r²SCAN+rVV10 predicts that a (11-20)-oriented surface of hexagonal Te3TlW3 (P63/m, hexagonal) has a surface energy per unit area of 0.33 J m⁻².
DFT-r2SCAN predicts that a (101)-oriented surface of orthorhombic Al2GeZr (Pmma, orthorhombic) has a workfunction of 4.36 eV.
DD-RSH-CAM with spin-orbit coupling predicts that orthorhombic Cs2CuGaLi2Se4 (C222, orthorhombic) has a calculated DD-RSH-CAM minimum direct gap minus fundamental gap of 0.00 eV.
DFT-HSE06 gives 2H-tantalum disulfide a calculated direct band gap of 0.47 eV.
r²SCAN+U+rVV10 gives orthorhombic CuMg2O3 (Immm, orthorhombic) a maximum on-site magnetic moment of 0.68 μ_B, a saturation magnetization of 0.00 T and an energetic preference for ferromagnetism over the lowest-lying alternative ordering of -114 meV per magnetic atom.
DFT-HSE06 gives Mg2NiN2 (R-3m) a calculated band gap of 3.02 eV.
DFT-HSE06 gives trigonal GaIO6Zn (P312, trigonal) a calculated band gap of 1.66 eV.
DFT-r2SCAN gives a (001)-oriented surface of monoclinic S4Ta2Tl (P21/m, monoclinic) (another cut) (remark: perhaps lowered by a distortion) a surface energy per unit area of 0.29 J m⁻².